DFT results

ordered Mg0.5Hg0.5Se (P3m1), Hg_Se, site 1b at 1/3 2/3 0.11, in the growth that favours it most | r2SCAN+rVV10 with HSE06 band edges (remark: further charges may be stable) | formation energy with Fermi level in mid gap 2.13 eV
Cu4Zr7S16 (R3m), V on Zr's site, site 9b at 0.16 0.84 0.39, in the growth that favours it most | r2SCAN with HSE06 band edges | formation energy with Fermi level in mid gap 1.19 eV
half-Heusler YNiSb, v_Ni, in the growth that favours it most | r2SCAN with HSE06 band edges | formation energy with Fermi level in mid gap 0.15 eV
Sr2AlGeP (P21/m), N on Ge's site, in the growth that favours it most | r2SCAN+rVV10 with HSE06 band edges | formation energy with Fermi level in mid gap 3.18 eV
Ba6Te3SeS2 (C2/m), v_S, in the growth that favours it most | r2SCAN+rVV10 with HSE06 band edges (remark: further charges may be stable) | formation energy with Fermi level in mid gap -0.81 eV
chalcopyrite beryllium silicon nitride (I-42d), C_N, in the growth that favours it most | r2SCAN with HSE06 band edges | formation energy with Fermi level in mid gap 2.42 eV
ordered Sn0.25Ge0.75O2 (Immm), Ce_Sn, in the growth that favours it most | r2SCAN with HSE06 band edges | formation energy with Fermi level in mid gap 2.67 eV
Ba6SrZr(BO3)6 (R-3), H_i, in the growth that favours it most | r2SCAN with HSE06 band edges | formation energy with Fermi level in mid gap 1.42 eV